Calculated properties

crystal	symmetry	case	method	remark	result
association complex formed by Ir(CH$_2$CHCH$_2$)(CO)$_3$ and AlH$_3$ in the gas phase before they exchange ligands to yield IrH(CO)$_3$ and AlH$_2$(CH$_2$CHCH$_2$)	-	singlet	r²SCAN-D4//ωB97X-D3(BJ)	not checked against measurements	relative enthalpy ΔH at 298 K (isolated reactants taken as zero) -59.5 kJ mol⁻¹
gaseous Co(MeCp)	-	name: (methylcyclopentadienyl)cobalt	ωB97M-V//ωB97X-D3(BJ)	not checked against measurements	EA_v 0.56 eV; adiabatic electron affinity EA_ad 0.64 eV; VDE of the anion 0.66 eV
ZrO$_2$ (Pca2₁) doped with Ti at 3.12% of the cation sublattice	-	stress-free, one quasi-random Zr31TiO64 cell, single domain, axis 1 the long one and 3 along the polarization as counted from fluorite	r²SCAN+rVV10	not checked against measurements	stiffness matrix element C44 86 GPa; stiffness matrix element C55 84 GPa; stiffness matrix element C66 124 GPa
thermal ALD of Mo on Mo(110) from Mo(C6H6)2, then O2, then NH3	-	doses: 10 Pa for 2 s then 100 Pa for 10 s then 100 Pa for 10 s, with 5 s purges	a mean-field microkinetic model on RPBE//rev-vdW-DF2 (worse than guessing on published processes)	this model missed its lab check; the model has no sink for the precursor's carbon, so any that stays limits growth; saturation is unsure, as dense layers rebuild the surface; no growth of Mo, with solid Mo4O11 favoured; that may be false, as this functional puts deposition too far uphill; the lack of growth may be false, as a ligand can't leave in the model	net Mo gain per ALD cycle at a substrate temperature of 100 °C 0.00 atoms/nm²
amorphous SiO$_2$ film surface carrying 4.1 fluorine atoms per nm²	-	ligand transfer F* + BCl3 → Cl* + BFCl2, which hands Cl to a top Si atom (originally bonded to 3 O and 1 F), 1.45 nm² cell	transition-state theory on HSE06-D3(BJ)//r²SCAN+rVV10	r2SCAN+rVV10 missed its lab check on barriers; one patch of a glass that a learned potential made	log10 of the reaction rate per free site (s⁻¹) from the gas at 1 Torr and 150 °C -13.3; log10 of the reaction rate per free site (s⁻¹) from the gas at 1 Torr and 250 °C -10.6; log10 of the reaction rate per free site (s⁻¹) from the gas at 1 Torr and 350 °C -8.7; log10(k/s⁻¹) from the adsorbed state at 150 °C -8.0; log10(k/s⁻¹) from the adsorbed state at 250 °C -4.3; log10(k/s⁻¹) from the adsorbed state at 350 °C -1.8
Si(111), with one Cl on each top Si atom	-	etch step F(g) → F (on its neighbour Si), with the surface's Si-Si parted (the first reaction of F• near the Si-Si back bond of (*Si)2SiCl2; once the site has reacted with 1 Cl2), 1.15 nm² cell	RPBE//r²SCAN+rVV10	r2SCAN+rVV10 missed its lab check on barriers; a barrierless path may exist; an adsorbed atom starts beneath the surface; another bond may react more easily; includes the strain of a crowded layer; its electronic state is in doubt; semilocal DFT tends to lower or remove radicals' barriers; the etchant has already bound at the start; the saddle covers only part of the step; the saddle may be that of another motion	activation energy of the reverse reaction 1.23 eV
scandium-doped ZrO$_2$, antipolar orthorhombic phase (Pbca), 6.25% of cation sites doped, 1.56% of oxygen sites vacant as compensation	-	clamped to the polar phase's (111) plane at +3% biaxial strain, in its own lowest orientation, one quasi-random Zr30Sc2O63 cell	HSE06 on r²SCAN+rVV10 geometries	not checked against measurements	calculated bandgap energy (counting any defect levels) 5.18 eV
gas-phase dissociative ionization e⁻ + SbHMe → SbMe + H⁺ + 2 e⁻	-	-	PBE0-D3(BJ)//ωB97X-D3(BJ)	not checked against measurements	thermodynamic threshold energy at 0 K 16.19 eV
the second intermediate in the aqueous cleavage of the Si-Si bond of SiH2-SiH2 in the ring SiH2(SiH2)5 (a cluster model of amorphous silicon) by water	-	3 further explicit waters, in pure water, associative path; at this point: with the bond broken and a new group on the center	B3LYP-D4/C-PCM	-	silicon–silicon separation along the bond to the leaving group 4.149 Å; Si-O bond length (entering group) 1.678 Å; ∠(new bond, bond to LG) 49 degrees
TiCl$_4$ on an otherwise clean Re(0001) surface	-	coverage 0.95 per nm², intact	r²SCAN+rVV10	-	min. d(Ti–Re), adsorbate Ti to surface Re 2.56 Å; min. d(Cl–Re), adsorbate Cl to surface Re 2.54 Å; largest Ti-Cl bond length change upon adsorption 0.282 Å
V_O+H complex in a-InZnO with In:Zn = 1:3	-	mean over sites, Fermi level at the conduction band minimum, against ½O2 and ½H2	HISS	a learned potential made the glass; not checked against measurements; some of its traps are shallow in r2SCAN, and may ionise in a larger cell	formation energy at charge -1 4.97 eV
gaseous SiH(OSiH3)	-	name: hydrido(siloxo)silicon	ωB97M-V//ωB97X-D3(BJ)	not checked against measurements	first vertical ionization energy 8.99 eV; ionization energy (adiabatic) 8.38 eV; EA_v 0.32 eV; adiabatic electron affinity EA_ad 0.59 eV; VDE of the anion 0.81 eV
α-Al$_2$O$_3$	R-3c, No. 167	silicon–vacancy complex (SiAl–VO), charge 0, spin 1/2, about C1 symmetry, nucleus: Al with 5 O at 1.85 to 2.00 Å, 3.48 Å from the atom with the most spin	DFT-HSE06	this charge is never the stable one; the isotropic part lacks core polarization	²⁷Al Fermi contact coupling A$_{iso}$ 261 MHz; axial part b of the aluminum-27 hyperfine interaction (A∥ = A$_{iso}$ + 2b) 15.3 MHz
gas-phase ion-pair formation e⁻ + MoCp(CO) → MoCp⁻ + CO⁺ + e⁻	-	-	B2GP-PLYP-D3(BJ)//ωB97X-D3(BJ)	not checked against measurements; a ground state's spin is unsure; spin-contaminated	thermodynamic threshold energy at 0 K 15.59 eV
CH$_2$N(CH$_2$)NH$_2$ adsorbed on the Ir(111) surface	-	-	optB88-vdW//rev-vdW-DF2	the same calculation in rev-vdW-DF2 missed its lab check	reaction energy to form it from the gases CH$_4$, NH$_3$ and H$_2$ 1.94 eV
amorphous HfO2 on amorphous InGaZn4O7	-	Hf atom (bonded to 5 O at 2.00 to 2.29 Å and 1 F at 2.12 Å; bonded to the added F; 0.4 Å into the amorphous HfO2 from the interface) at an O vacancy with added F (charge +1; 0.3 Å into the amorphous InGaZn4O7 from the interface) in a stack	PBEsol ΔSCF on HSE06 geometries	atoms' shifts narrowly missed their lab check; one small model of the interface; the frozen core made Hf's shifts 21% too large in test molecules	Hf 4f core-level shift relative to the same atom in the defect-free structure 0.44 eV; initial-state part of the defect-induced Hf 4f BE shift (same atom, with vs. without the defect) 0.39 eV; Hf 4f chemical shift due to final-state effects, relative to the same atom in the defect-free system 0.05 eV
Cl at the Σ17(410)[001] STGB in fcc Cu	-	one solute atom per 0.79 nm²	DFT-r2SCAN	not checked against measurements	free-surface segregation energy, ΔE$_{seg}$^FS, relative to substitutional solute in bulk Cu, for the lowest-energy site on either fracture surface (negative = segregation favored) -4.21 eV
TiBr/Al$_3$Ti(110) (Al-terminated)	-	-	rev-vdW-DF2	the program warned about an electronic state	minimum bond length from adsorbed-species titanium to surface aluminum 2.63 Å; Ti–Br bond length in the adsorbate 2.37 Å
(10-11)-oriented Be surface	P6$_3$/mmc, No. 194	15.5 Å slab, relaxed in the 1×1 cell, cut between atomic planes 1.43 Å apart, for the Be atom 1.63 Å below the outermost atom	DFT-r2SCAN	-	out-of-plane displacement Δz from the bulk site (positive outward) 0.06 Å; in-plane shift Δr$_∥$ from the bulk lattice site 0.02 Å; minimum Be-Be distance 2.205 Å
CH$_3$C(CH$_2$)(O)C(CH)CH$_2$* + O* → CH$_3$C(CH)(O)C(CH)CH$_2$* + OH* step on the (10-11) surface of Ru	-	-	r²SCAN+rVV10//rev-vdW-DF2	the same calculation in rev-vdW-DF2 missed its lab check	E$_a$ relative to separately adsorbed reactants 1.72 eV
AlEt3 adsorbed on hydroxylated rutile SnO2(110), with 4.7 terminal OH and 4.7 bridging OH per nm²	-	coverage 0.78 per nm², reacted: split into AlC4H10 (on O) and C2H6O (with OH from the surface, unbound), 1 Al-C bond opened	RPBE-D3//r²SCAN+rVV10	not checked against measurements; electrons probably enter the slab's conduction band, so it's sensitive to the cell and method; depends on the slab's thickness; counts from the monomer, though the vapour can be largely dimers; other products may be lower	adsorption energy of the reacted state relative to the gas-phase molecule (negative if exothermic) -2.09 eV
splitting of a free TaFCl$_3$ molecule into neutral TaCl$_3$ and F fragments	-	-	r²SCAN-D4//ωB97X-D3(BJ)	not checked against measurements; a ground state's spin is unsure	bond dissociation energy at 0 K 5.96 eV
ZrCl$_2$(OSiH$_3$)⁺ formation from gas-phase ZrCl$_3$(OSiH$_3$) (e⁻ + ZrCl$_3$(OSiH$_3$) → ZrCl$_2$(OSiH$_3$)⁺ + Cl + 2e⁻)	-	-	ωB97M-V//ωB97X-D3(BJ)	not checked against measurements	thermodynamic threshold energy at 0 K 12.28 eV
gas-phase reaction HfCl4(PH3) → HfCl4 + PH3	-	-	a collision-limit estimate on ωB97M-V//PBE0-D3(BJ)	not checked against measurements; at the collision or kT/h limit	maximum possible log10 k∞ at 300 °C, k∞ in s⁻¹ 13.1